one Mn atom adsorbed on the Cu(111) slab with an applied equibiaxial tensile strain of 1.5% by r2SCAN+rVV10 → nearest Cu neighbor distance at the minimum-energy binding site 2.47 Å, height above the topmost atom of the clean surface at the most stable adsorption site 1.94 Å, Bader charge in the ground-state adsorption site 0.57 e, absolute Hirshfeld spin moment of the adatom at its most stable site 4.87 μB, hcp versus fcc hollow energy difference, hcp minus fcc 0.003 eV